Relaxed structures from a DFT study of the reaction O-Sn(tBu)(NMe2)2* + H2O → O-Sn(tBu)(NMe2)(OH)* + HNMe2 (co-reactant's ligand exchange; following O-H* + Sn(tBu)(NMe2)3 → O-Sn(tBu)(NMe2)2* + HNMe2; the grafted Sn is bonded to one O and one OH of the surface) on hydroxylated β-Ga2O3(010), with 5.8 terminal OH and 5.8 bridging OH per nm²

They can include metastable forms and reference structures, such as a clean host or a free molecule. Learned potentials proposed many of the starting structures, and made any amorphous part.

A slab (C6Ga48H47NO89Sn), relaxed in r2SCAN+rVV10 with the first 64 atoms held:
192
Lattice="11.595 0 0 -2.9132 11.8541 0 0 0 30" pbc="T T F"
H 0.086 2.013 6
H 5.876 2.017 6.003
H 3.481 5.823 6.08
H 9.279 5.826 6.08
H 0.776 6.104 6.14
H 6.575 6.106 6.142
H 3.143 9.469 6.338
H 8.938 9.467 6.337
O 2.661 6.245 6.366
O 8.458 6.245 6.366
O -0.102 5.953 6.536
O 5.697 5.956 6.538
O 8.56 10.249 6.75
O 2.764 10.25 6.752
O -0.211 1.915 6.909
O 5.583 1.913 6.912
H -0.789 7.461 7.334
H 5.008 7.463 7.335
H 4.661 0.448 7.402
H 10.461 0.448 7.402
H -1.98 11.414 7.382
H 3.818 11.414 7.382
H 4.384 3.201 7.571
H 10.173 3.206 7.567
Ga 0.117 4.928 8.009
Ga 5.914 4.929 8.009
Ga 2.827 6.977 7.999
Ga 8.624 6.977 8
O 1.466 0.061 8.066
O 7.262 0.062 8.067
O -1.32 7.886 8.054
O 4.476 7.888 8.054
O 1.3 11.826 8.138
O 7.098 11.827 8.137
O 1.547 3.789 8.156
O 7.344 3.789 8.156
O 4.306 3.982 8.152
O 10.102 3.982 8.155
O 1.374 8.075 8.206
O 7.172 8.075 8.206
Ga 1.709 9.922 8.244
Ga 7.506 9.922 8.244
Ga 1.116 1.959 8.26
Ga 6.912 1.959 8.261
Ga 2.921 4.041 9.534
Ga 8.717 4.042 9.535
Ga 4.236 1.048 9.644
Ga 10.034 1.049 9.644
O 2.686 2.036 9.598
O 8.483 2.036 9.598
O 0.06 5.902 9.586
O 5.857 5.903 9.587
O 2.857 5.961 9.554
O 8.654 5.961 9.554
Ga -0.03 7.827 9.558
Ga 5.768 7.827 9.558
O 0.17 9.834 9.603
O 5.967 9.835 9.604
Ga -1.381 10.825 9.586
Ga 4.416 10.825 9.586
O 2.834 9.941 9.747
O 8.632 9.941 9.747
O 0.026 1.931 9.768
O 5.823 1.93 9.769
O 9.95 3.985 11.044
O -1.292 7.887 11.037
O 4.506 7.873 11.043
O 7.339 3.847 11.13
O 1.546 3.855 11.136
O 4.153 3.984 11.055
Ga -0.033 4.845 11.076
Ga 5.766 4.845 11.08
Ga 2.895 7.002 11.069
Ga 8.699 7.005 11.069
O 1.333 8.021 11.144
O 7.125 8.004 11.139
O 10.074 0.038 11.18
O 4.274 0.051 11.189
Ga 1.33 1.878 11.21
Ga 7.126 1.867 11.221
Ga 1.552 9.996 11.222
Ga 7.345 9.982 11.212
O -1.403 11.821 11.15
O 4.395 11.81 11.157
O 8.579 2.056 12.647
Ga 8.781 4.043 12.558
Ga 2.997 4.052 12.576
O 0.059 5.923 12.572
O 5.836 5.882 12.604
O 2.815 5.966 12.593
O 8.607 5.961 12.582
Ga -0.13 7.84 12.566
Ga 5.67 7.8 12.569
O 5.896 9.781 12.647
Ga 4.352 1.062 12.734
Ga 10.154 1.059 12.714
O 0.167 1.934 12.724
O 2.776 2.069 12.658
O 0.089 9.815 12.656
O 8.509 9.919 12.742
Ga -1.485 10.811 12.696
Ga 4.329 10.798 12.709
O 5.965 1.93 12.751
O 2.703 9.951 12.761
O 4.283 3.978 14.046
O 10.093 4.024 13.981
O -1.429 7.855 14.008
O 4.377 7.858 14.013
Ga 0.077 4.921 14.097
Ga 5.875 4.863 14.132
Ga 8.594 6.939 14.134
Ga 2.781 6.989 14.118
O 10.089 0.002 14.221
Ga 1.423 1.919 14.22
Ga 7.221 1.888 14.245
O 1.63 3.922 14.181
O 7.442 3.898 14.16
O 7.036 7.927 14.182
O 1.234 7.99 14.178
Ga 7.243 9.927 14.232
O -1.45 11.848 14.234
O 4.405 11.819 14.238
O 4.261 0.058 14.267
Ga 1.457 9.99 14.27
Ga 9.021 3.988 15.516
Ga 5.471 7.833 15.537
Ga -0.331 7.868 15.527
O 0.042 2.009 15.623
O 2.786 2.151 15.643
O 8.629 2.156 15.605
Ga 3.173 4.019 15.553
O 2.811 5.931 15.644
O 0.096 5.987 15.619
O 0.015 9.718 15.624
O 5.839 9.679 15.602
O 5.934 1.942 15.739
O 5.861 5.928 15.656
O 8.644 5.867 15.666
Ga 10.045 1.01 15.762
Ga 4.282 1.082 15.834
O 8.556 9.876 15.77
O 2.757 9.961 15.789
Ga -1.428 10.833 15.77
Ga 4.441 10.845 15.825
H -0.156 2.888 16.024
H -0.346 5.47 16.341
H 3.351 6.438 16.322
H 9.183 6.378 16.347
H 5.369 5.435 16.363
H 7.999 10.404 16.421
H 6.462 1.564 16.488
H 2.231 10.431 16.491
O 10.379 4.086 16.805
H 1.601 0.941 16.942
O 4.3 4.15 17.023
O -1.457 7.561 16.98
O 4.36 7.559 17.008
H -2.04 8.312 17.131
O 7.313 11.714 17.132
O 7.229 0.098 17.229
H 3.847 8.341 17.235
O 1.484 0.04 17.289
O 1.404 11.83 17.262
H 10.446 3.464 17.57
H 0.495 11.681 17.561
H 3.892 4.54 17.801
H 7.927 0.064 17.902
H 1.554 2.534 17.98
H 0.942 4.069 18.595
H -1.369 9.818 18.628
C 0.996 2.99 18.797
Sn 10.959 0.385 18.878
N -0.361 2.455 18.895
H 8.65 9.118 19.071
C -2.057 9.63 19.452
O 9.069 0.375 19.564
H 1.578 2.858 19.721
H 2.41 0.048 19.787
H 10.472 4.188 19.8
C 10.529 3.112 20.001
H 9.516 2.72 20.084
H -1.553 8.935 20.135
C -2.405 10.912 20.194
H 8.93 0.149 20.486
C -1.14 11.643 20.633
H -0.554 2.986 20.968
H 7.392 10.077 21.111
H 1.546 0.704 21.187
H -0.56 10.993 21.3
C 8.303 10.606 21.397
H 8.022 11.509 21.946
H 8.855 9.962 22.092
